First-principles data

LiBiHgF6 in P-31c / r²SCAN / m$_{e}$* (∥ ab): 0.82 mₑ / c-axis electron effective mass: 1.1 mₑ
monoclinic Li$_{2}$CrCl$_{4}$ in C2/m / r²SCAN+U / ΔE to next VB (same spin): 1.01 eV
B2 cobalt monosilicide / r²SCAN / net magnetization: 0.51 T / spin polarization at the Fermi level: -41 %
tetragonal Ti$_{5}$FeNi$_{4}$ in P4/mmm / r²SCAN / atomic volume: 13 Å³/atom